the reaction NH3* + I* → NH2* + HI* on Si-terminated ZrSi2(021) (axes c < a < b) was studied in harmonic transition-state theory on optB88-vdW//rev-vdW-DF2 (remark: the same calculation in rev-vdW-DF2 missed its lab check on barriers), where its log10 of the forward rate constant in s⁻¹ at 200 °C, per site at unit coverages equals -0.5, its log10 of the forward rate constant in s⁻¹ at 300 °C, per site at unit coverages equals 1.8, its log10 of the forward rate constant in s⁻¹ at 400 °C, per site at unit coverages equals 3.4 and its log10 of the reverse reaction rate per site in s⁻¹ at unit coverages and 300 °C equals 8.1.